First-principles data

At the HSE06 level, the (110) surface plane of tetragonal La5CS4 [I4/m, No. 87] (19.3 Å thick film) (remark: doubtful: it includes the strain energy of another functional's geometry) shows an E_surf of 0.77 J m-2.
According to HSE06, the (10-10) surface plane of rhombohedral YRh4Ga2Al [R-3m, No. 166] (3.7 Å thick film) (remark: doubtful: it includes the strain energy of another functional's geometry) has an E_surf of 1.85 J m-2.
At the N12 level, the (110) surface of V2MoMn [F-43m] (8.3 Å film) (remark: doubtful: it includes the strain energy of another functional's geometry) shows an E_surf of 3.09 J m-2.
At the PET-MAD-S 1.6 (machine-learned potential) level, the (100) surface plane of tetragonal ZrRhCuSi2 [I-4m2, No. 119] (7.5 Å thick film) shows an E_surf of 2.18 J m-2.
According to PBEsol, the (101) surface plane of tetragonal Ta3Mo4 [I4/mmm, No. 139] (9.5 Å thick film) has an E_surf of 3.69 J m-2.
At the LDA level, the (110) surface of Ag2SnTe3 [Cmc21] (20.2 Å film) (remark: doubtful: it includes the strain energy of another functional's geometry) shows an E_surf of 0.35 J m-2.
According to r²SCAN, the (11-20) surface plane of trigonal Fe2Co3Pd3 [P3m1, No. 156] (5.3 Å thick film) has an E_surf of 2.00 J m-2.
At the PBEsol level, the (110) surface of Fe5Pt4Pd [P2/m] (4.6 Å film) shows an E_surf of 2.17 J m-2.
According to rVV10, the (010) surface plane of orthorhombic Sc3NiZn2 [Cmmm, No. 65] (6.9 Å thick film) (remark: doubtful: it includes the strain energy of another functional's geometry) has an E_surf of 1.51 J m-2.
At the PET-OMAD-S (machine-learned potential) level, the (100) surface plane of tetragonal V5Al3 [I4/mmm, No. 139] (7.3 Å thick film) shows an E_surf of 2.02 J m-2.
At the MACE-MPA-0+D3(BJ) (machine-learned potential) level, the (010) surface plane of monoclinic ordered In0.6Ga0.4As0.2Sb0.8 [Cm, No. 8] (6.7 Å thick film) shows an E_surf of 0.61 J m-2.
According to MACE-MPA-0 (machine-learned potential), the (11-20) surface plane of trigonal Ti3MoAl2 [P-3m1, No. 164] (8.9 Å thick film) has an E_surf of 1.85 J m-2.